| formula | space group | system | method | net atomic charge of Na from Bader analysis, defect charge state +1 [e] | net atomic charge of Na from Bader analysis, defect charge state 0 [e] | net atomic charge of Na from Bader analysis, defect charge state -2 [e] |
|---|---|---|---|---|---|---|
| GaAl3P4 | P-43m, cubic | Na_Ga defect, ordered phase of the alloy | DFT (r2SCAN) | 0.79 | 0.79 | 0.79 |